{"compound": "triclinic Au3Te6Se4", "space_group": "No. 2", "method": "HSE06 hybrid DFT", "calculated VBM–CBM gap [eV]": 0.0}
{"compound": "SrZn2As2", "space_group": "P-3m1", "system": "(10-11) surface", "method": "r2SCAN meta-GGA", "remark": "on (10−11), next to As and Zn", "activation barrier Ea for H2(ads) dissociation calculated with the r2SCAN functional [eV]": 1.22, "r2SCAN H2(g) dissociative chemisorption barrier [eV]": 1.146, "r2SCAN dissociative adsorption energy of H2 (adjacent fragments) [eV]": 0.91, "r2SCAN saddle-point energy for H2 dissociation [eV]": 1.15}
{"compound": "orthorhombic CaRu2GeN", "space_group": "No. 63", "system": "neutral vacancy on the N sublattice, N-rich", "method": "r2SCAN meta-GGA", "defect formation enthalpy ΔHf [eV]": 3.0}
{"compound": "orthorhombic TaWMo", "space_group": "No. 42", "method": "r2SCAN+rVV10", "E_form [eV per atom]": -0.1}